Computed values

crystal, system, functional, remark, overall reaction energy per removed atom [eV]
α-AlF3(01-12) with an added AlF3 monomer, "reaction Al* + 3 F* + 2 NH3(g) → AlF(NH2)2(g) + 2 HF(g) at the added Al atom (originally bonded to 5 F), in-plane supercell area: 1.92 nm2", RPBE//r²SCAN+rVV10, r2SCAN+rVV10 missed its lab check on which materials etch, 3.68